Calculated properties

According to r2SCAN+SOC, Na substituting for Au in A15 V3Au (Pm-3n) (1 in 8) has a DOS near EF (about ±0.4 eV) of 1.308 states/eV per atom.
At the rVV10 level, antimony at the tellurium position (site 2 of 3) in monoclinic ordered Hf0.5Zr0.5Se0.5Te1.5 (Cm) (1/18 substitution) shows an energy of substitution of 1.25 eV.
At the SCAN+rVV10 level, the tetragonal BaSc2As2 (1 0 1) surface (I4/mmm) (film 12.5 angstroms in thickness) (remark: doubtful: it includes the strain energy of another functional's geometry) shows a surface energy γ of 1.00 J/m².
According to r2SCAN+SOC, copper at the ruthenium position in cubic Nb6RuIn (Pm-3) (1/4 substitution) has an energy of substitution of 1.59 eV.
According to r2SCAN+rVV10, Ag2MnF5 (C2/c) has a theoretical widest band gap in the vicinity of the Fermi level of 1.403 eV and a theoretical highest occupied to lowest unoccupied eigenvalue gap of 1.403 eV.
According to MS0, hexagonal Ti3In3Al2 (P-62m) has a DOS near EF (about ±0.2 eV) of 0.781 states/eV per atom.
According to r2SCAN meta-GGA, monoclinic ordered Bi2Si0.5Ge0.5O5 (Cm) has a mass per unit volume of 7.933 g/cm^3, an average nearest-neighbour interatomic distance of 1.921 Å, a unit-cell edge length a of 5.507 Å, a unit-cell edge length b of 15.48 Å, a lattice constant c of 5.386 Å and an angle between the a and c axes of the conventional cell of 90.09 deg.
At the DFT (PBEsol) level, the tetragonal Ag2ZnSiO4 (1 0 0) surface (I-4) (film 9.9 angstroms in thickness) shows a surface energy γ of 0.77 J/m².
According to DFT-LDA, the ilmenite-type NaMnCl3 (10-11) surface (film 10.8 angstroms in thickness) (remark: doubtful: it includes the strain energy of another functional's geometry) has a surface energy γ of 0.41 J/m².
According to DFT (PBEsol), a neutral Cs interstitial in CsHgAlF6 (P312) (27-atom cell, from the pure elements) has a defect formation energy of -1.77 eV.
According to AM05, manganese at the mercury position in metacinnabar (HgS) (1/16 substitution) has a theoretical highest occupied to lowest unoccupied eigenvalue gap of 0.000 eV.
At the r2SCAN meta-GGA level, orthorhombic Ag5In3 (Cmmm) shows a DOS near EF (about ±0.4 eV) of 0.299 states/eV per atom.
At the DFT (PBEsol) level, scandium at the indium position (site 2 of 2) in trigonal La9In3O2 (P-3m1) (1/6 substitution) shows an energy of substitution of 1.78 eV.
At the r2SCAN+D3(BJ)-ATM level, the orthorhombic AgSbS (1 0 0) surface (Pnma) (film 12.3 angstroms in thickness) shows a theoretical minimum vertical band gap of 0.886 eV.
At the HSE12 level, the tetragonal Mg4Pd5Cu (1 0 1) surface (P4/mmm) (film 12.3 angstroms in thickness) shows a DOS near EF (about ±0.2 eV) of 0.227 states/eV per atom.
According to rev-vdW-DF2, a two-dimensional (2D) nanosheet of monoclinic InGa2TeSe2 (Cm) (N = 2 layers) (remark: doubtful) has an E_vac − E_VBM of 5.24 eV.